Q: What does r²SCAN+rVV10 give for Pca2₁ Hf$_{0.5}$Zr$_{0.5}$O$_{2}$ with 6.25% Ce on the cation sites ((111)-oriented film at +3% biaxial strain, single Hf$_{15}$Zr$_{15}$Ce$_{2}$O$_{64}$ special quasirandom structure)?
A: The effective coordination number of Ce is 6.6, the mean bond length of Ce is 2.277 Å, the effective coordination number of Hf is 6.5, the mean bond length of Hf is 2.145 Å, the effective coordination number of Zr is 6.4 and the mean bond length of Zr is 2.153 Å.